Relaxed structures from a DFT study of SiCl adsorbed on Si-terminated tetragonal WSi2(112) precovered with 14.5 O per nm²

They can include metastable forms and reference structures, such as a clean host or a free molecule. Learned potentials proposed many of the starting structures, and made any amorphous part.

A slab (ClO18Si61W24), relaxed in rev-vdW-DF2 with the first 48 atoms held:
104
Lattice="12.8777 0 0 -3.2607 9.6582 0 0 0 25" pbc="T T F"
Si 3.079 3.092 6
Si 9.518 3.092 6
Si -0.154 6.311 6
Si 6.285 6.311 6
Si 3.051 9.531 6
Si 9.49 9.531 6
Si 5.51 2.3 6.67
Si 11.949 2.3 6.67
Si 2.276 5.519 6.67
Si 8.715 5.519 6.67
Si -0.957 8.739 6.67
Si 5.482 8.739 6.67
W 1.479 1.485 7.322
W 7.918 1.485 7.322
W 4.685 4.705 7.322
W 11.124 4.705 7.322
W 1.451 7.924 7.322
W 7.89 7.924 7.322
Si 3.887 0.671 7.973
Si 10.326 0.671 7.973
Si 0.654 3.89 7.973
Si 7.093 3.89 7.973
Si 3.86 7.109 7.973
Si 10.299 7.109 7.973
Si 3.085 3.098 8.643
Si 9.524 3.098 8.643
Si -0.148 6.317 8.643
Si 6.29 6.317 8.643
Si 3.057 9.537 8.643
Si 9.496 9.537 8.643
W 5.493 2.283 9.294
W 11.932 2.283 9.294
W 2.26 5.503 9.294
W 8.699 5.503 9.294
W -0.973 8.722 9.294
W 5.465 8.722 9.294
Si 1.462 1.468 9.946
Si 7.901 1.468 9.946
Si 4.668 4.688 9.946
Si 11.107 4.688 9.946
Si 1.435 7.907 9.946
Si 7.874 7.907 9.946
Si 3.893 0.676 10.616
Si 10.332 0.676 10.616
Si 0.66 3.896 10.616
Si 7.099 3.896 10.616
Si 3.866 7.115 10.616
Si 10.304 7.115 10.616
W 3.094 3.058 11.226
W 9.519 3.099 11.179
W -0.136 6.319 11.208
W 6.241 6.305 11.241
W 3.043 9.538 11.206
W 9.475 9.525 11.357
Si 5.56 2.34 11.949
Si 8.742 5.51 11.905
Si 11.837 2.326 12.031
Si -0.91 8.689 11.957
Si 2.232 5.417 12.069
Si 5.388 8.743 12.082
Si 8.042 1.581 12.535
Si 1.623 7.923 12.533
Si 1.539 1.654 12.629
Si 4.68 4.652 12.649
Si 11.196 4.783 12.554
Si 7.785 7.9 12.562
W 10.285 0.716 13.172
W 4.072 0.76 13.204
W 0.521 3.928 13.245
W 7.196 3.953 13.161
W 10.306 7.087 13.175
W 3.861 7.093 13.265
Si -2.856 9.467 13.892
O 8.16 7.471 14.19
O 5.944 0.595 14.554
Si 4.269 3.058 14.574
O 9.137 3.917 14.564
O 6.785 5.213 14.589
Si 0.314 8.379 14.619
O 12.049 0.655 14.683
O -0.702 7.081 14.709
Si 2.258 0.872 14.831
Si -0.797 2.369 14.757
O 6.318 9.495 14.845
Si 6.716 2.078 14.934
O 3.187 6.192 14.882
Si 9.471 2.297 14.994
Si 2.13 4.897 15.043
Si -0.29 5.41 15.146
Si 9.852 5.364 15.107
Si 2.946 8.644 15.107
Si 5.337 8.279 15.277
Si 7.442 6.466 15.352
O 3.143 3.723 15.585
O 5.479 2.821 15.712
O 8.076 1.925 15.841
O 1.465 8.289 15.783
O 10.855 2.502 15.898
O -1.671 5.127 15.998
O 1.013 5.436 16.171
O 8.75 5.987 16.185
O 6.291 7.253 16.16
O 4.096 8.755 16.28
Cl 1.894 1.19 16.835

A slab (ClO18Si61W24), relaxed in rev-vdW-DF2 with the first 48 atoms held:
104
Lattice="12.8777 0 0 -3.2607 9.6582 0 0 0 25" pbc="T T F"
Si 3.079 3.092 6
Si 9.518 3.092 6
Si -0.154 6.311 6
Si 6.285 6.311 6
Si 3.051 9.531 6
Si 9.49 9.531 6
Si 5.51 2.3 6.67
Si 11.949 2.3 6.67
Si 2.276 5.519 6.67
Si 8.715 5.519 6.67
Si -0.957 8.739 6.67
Si 5.482 8.739 6.67
W 1.479 1.485 7.322
W 7.918 1.485 7.322
W 4.685 4.705 7.322
W 11.124 4.705 7.322
W 1.451 7.924 7.322
W 7.89 7.924 7.322
Si 3.887 0.671 7.973
Si 10.326 0.671 7.973
Si 0.654 3.89 7.973
Si 7.093 3.89 7.973
Si 3.86 7.109 7.973
Si 10.299 7.109 7.973
Si 3.085 3.098 8.643
Si 9.524 3.098 8.643
Si -0.148 6.317 8.643
Si 6.29 6.317 8.643
Si 3.057 9.537 8.643
Si 9.496 9.537 8.643
W 5.493 2.283 9.294
W 11.932 2.283 9.294
W 2.26 5.503 9.294
W 8.699 5.503 9.294
W -0.973 8.722 9.294
W 5.465 8.722 9.294
Si 1.462 1.468 9.946
Si 7.901 1.468 9.946
Si 4.668 4.688 9.946
Si 11.107 4.688 9.946
Si 1.435 7.907 9.946
Si 7.874 7.907 9.946
Si 3.893 0.676 10.616
Si 10.332 0.676 10.616
Si 0.66 3.896 10.616
Si 7.099 3.896 10.616
Si 3.866 7.115 10.616
Si 10.304 7.115 10.616
W 3.08 3.081 11.247
W 9.527 3.099 11.191
W -0.133 6.301 11.222
W 6.247 6.306 11.224
W 3.042 9.533 11.212
W 9.482 9.519 11.322
Si 8.731 5.487 11.92
Si 5.551 2.292 11.959
Si 11.872 2.36 12.008
Si -0.976 8.678 11.958
Si 2.253 5.487 12.069
Si 5.383 8.758 12.103
Si 1.489 1.549 12.534
Si 8.036 1.576 12.547
Si 4.702 4.74 12.595
Si 11.237 4.772 12.564
Si 1.594 7.914 12.554
Si 7.696 7.931 12.585
W 3.933 0.713 13.175
W 10.381 0.739 13.166
W 0.684 3.914 13.227
W 7.155 3.898 13.164
W 10.248 7.062 13.199
W 3.874 7.169 13.263
Si 9.626 9.529 13.885
Si 3.945 3.037 14.194
O 8.118 7.367 14.155
O 5.698 0.64 14.606
O 9.011 3.686 14.627
O 6.656 5.156 14.635
Si 0.176 8.339 14.616
Si 2.019 0.748 14.798
O 2.499 3.686 14.828
O -0.845 7.03 14.75
Si 11.572 1.997 14.929
Si 6.343 2.2 14.928
O 9.363 0.149 15.038
O -0.05 2.996 15.013
Si 2.069 5.28 15.006
Si 9.729 5.154 15.063
Si -0.378 5.36 15.123
O 3.331 6.262 15.092
Si 2.826 8.686 15.091
Si 9.141 1.958 15.179
Si 7.365 6.411 15.329
Si 5.263 8.366 15.255
O 4.973 2.939 15.53
O 1.35 8.25 15.76
O 7.643 1.945 15.914
O 11.127 4.917 15.902
O 8.685 5.889 16.138
O 6.318 7.386 16.088
O 10.499 2.15 16.178
O 0.916 5.493 16.171
O 3.988 8.766 16.258
Cl 1.94 1.152 16.816

A slab (O18Si60W24), relaxed in rev-vdW-DF2 with the first 48 atoms held:
102
Lattice="12.8777 0 0 -3.2607 9.6582 0 0 0 25" pbc="T T F"
Si 3.079 3.092 6
Si 9.518 3.092 6
Si -0.154 6.311 6
Si 6.285 6.311 6
Si 3.051 9.531 6
Si 9.49 9.531 6
Si 5.51 2.3 6.67
Si 11.949 2.3 6.67
Si 2.276 5.519 6.67
Si 8.715 5.519 6.67
Si -0.957 8.739 6.67
Si 5.482 8.739 6.67
W 1.479 1.485 7.322
W 7.918 1.485 7.322
W 4.685 4.705 7.322
W 11.124 4.705 7.322
W 1.451 7.924 7.322
W 7.89 7.924 7.322
Si 3.887 0.671 7.973
Si 10.326 0.671 7.973
Si 0.654 3.89 7.973
Si 7.093 3.89 7.973
Si 3.86 7.109 7.973
Si 10.299 7.109 7.973
Si 3.085 3.098 8.643
Si 9.524 3.098 8.643
Si -0.148 6.317 8.643
Si 6.29 6.317 8.643
Si 3.057 9.537 8.643
Si 9.496 9.537 8.643
W 5.493 2.283 9.294
W 11.932 2.283 9.294
W 2.26 5.503 9.294
W 8.699 5.503 9.294
W -0.973 8.722 9.294
W 5.465 8.722 9.294
Si 1.462 1.468 9.946
Si 7.901 1.468 9.946
Si 4.668 4.688 9.946
Si 11.107 4.688 9.946
Si 1.435 7.907 9.946
Si 7.874 7.907 9.946
Si 3.893 0.676 10.616
Si 10.332 0.676 10.616
Si 0.66 3.896 10.616
Si 7.099 3.896 10.616
Si 3.866 7.115 10.616
Si 10.304 7.115 10.616
W 3.108 3.071 11.23
W 9.516 3.1 11.182
W -0.134 6.307 11.19
W 6.268 6.339 11.227
W 3.034 9.529 11.217
W 9.476 9.524 11.376
Si 8.743 5.495 11.935
Si -0.869 8.64 11.93
Si 2.227 5.438 12.034
Si 5.379 8.716 12.04
Si 5.5 2.292 12.071
Si 11.832 2.288 12.101
Si 8.023 1.586 12.52
Si 4.783 4.691 12.456
Si 1.596 1.7 12.626
Si 11.21 4.781 12.56
Si 1.631 7.92 12.557
Si 7.839 7.907 12.574
W 10.22 0.674 13.162
W 0.564 3.93 13.203
W 7.157 3.907 13.181
W 10.377 7.105 13.196
W 3.961 0.648 13.263
W 3.865 7.04 13.282
Si -2.404 9.502 13.883
O 8.225 7.425 14.182
O 6.026 0.571 14.526
O 9.249 3.919 14.581
O 6.793 5.152 14.662
O -0.594 7.055 14.712
Si -0.502 2.296 14.772
O 3.372 5.861 14.773
Si 0.289 8.455 14.777
O 6.409 9.421 14.797
Si 9.51 2.299 14.947
O 0.047 0.736 15.048
Si 6.71 2.106 14.989
Si 2.19 4.687 15.035
Si 3.993 2.351 15.141
Si -0.195 5.385 15.124
Si 9.948 5.363 15.126
Si 2.98 8.644 15.112
Si 5.39 8.208 15.262
Si 7.503 6.417 15.352
O 10.996 2.319 15.723
O 8.128 1.938 15.837
O 3.012 3.451 15.8
O 5.415 2.553 15.949
O 1.527 8.273 15.851
O -1.57 5.084 15.999
O 1.127 5.392 16.127
O 8.823 5.964 16.188
O 6.375 7.241 16.167
O 4.171 8.746 16.254
